MoC (space group P-6m2), dissolved Al, rich limits set by the pure elements or spontaneous vacancies, ignoring other compounds; optB86b-vdW on r2SCAN geometries (remark: the same calculation in r2SCAN missed its lab check; this route is in doubt); activation energy for C-vacancy-mediated diffusion at equilibrium under Mo-rich conditions, referenced to the most stable site 5.62 eV; activation energy for C-vacancy-mediated diffusion at equilibrium under C-rich conditions, referenced to the most stable site 6.97 eV
TiC (space group Fm-3m), ruthenium impurity atoms dissolved, rich limits set by the pure elements or spontaneous vacancies, ignoring other compounds; RPBE on r2SCAN geometries (remark: the same calculation in r2SCAN missed its lab check); activation energy for C-vacancy-mediated diffusion at equilibrium under Ti-rich conditions, referenced to the most stable site 4.96 eV; activation energy for C-vacancy-mediated diffusion at equilibrium under C-rich conditions, referenced to the most stable site 6.46 eV
ZrC (space group Fm-3m), dissolved Cu, rich limits set by the pure elements or spontaneous vacancies, ignoring other compounds; RPBE on r2SCAN geometries (remark: the same calculation in r2SCAN missed its lab check); activation energy for C-vacancy-mediated diffusion at equilibrium under Zr-rich conditions, referenced to the most stable site 2.69 eV; activation energy for C-vacancy-mediated diffusion at equilibrium under C-rich conditions, referenced to the most stable site 3.57 eV
TaC (space group Fm-3m), silicon impurity atoms dissolved, rich limits set by the pure elements or spontaneous vacancies, ignoring other compounds; optB86b-vdW on r2SCAN geometries (remark: the same calculation in r2SCAN missed its lab check); activation energy for C-vacancy-mediated diffusion at equilibrium under Ta-rich conditions, referenced to the most stable site 3.88 eV; activation energy for C-vacancy-mediated diffusion at equilibrium under C-rich conditions, referenced to the most stable site 5.66 eV
WC (space group P-6m2), dissolved Ag, rich limits set by the pure elements or spontaneous vacancies, ignoring other compounds; RPBE on r2SCAN geometries (remark: the same calculation in r2SCAN missed its lab check; this route is in doubt); activation energy for C-vacancy-mediated diffusion at equilibrium under W-rich conditions, referenced to the most stable site 8.64 eV; activation energy for C-vacancy-mediated diffusion at equilibrium under C-rich conditions, referenced to the most stable site 9.86 eV